First-principles data

| Crystal | Case | Functional | Remark | Bond dissociation energy at 0 K [eV] |
|---|---|---|---|---|
| gas-phase dissociation CH2tBu → CH3C(CH)(CH3)2 + H | parent molecule: neopentyl radical | r²SCAN-D4//ωB97X-D3(BJ) | not checked against measurements; a ground state's spin is unsure | 4.49 |